First-principles data

r2SCAN meta-GGA predicts that a Zn atom (with a share of the trapped electrons; neighbours O at 2.05, 2.07 and 2.09 Å; nearest metal Ga at 2.49 Å; 3.54 Å from the defect) at an O vacancy (charge 0; the missing O was bonded to 2 Ga and 1 Zn; nearest metals Ga at 2.3 Å, Zn at 2.7 Å, Ga at 3.1 Å, Ga at 3.2 Å and Zn at 3.5 Å) in amorphous InGaZnO4 (remark: a learned potential made the glass; includes a lasting rearrangement of the glass) has an excess s-electron population in the atomic sphere over that of the same atom in the absence of the defect of 0.07.